Simulation summary

r2SCAN run on ThNi2H6 [P6/mmm] finished: bulk modulus B = 129 GPa
r2SCAN, under hydrostatic pressure run on Fe4AlGe [C2/m] finished: bulk modulus from hydrostatic compression = 151 GPa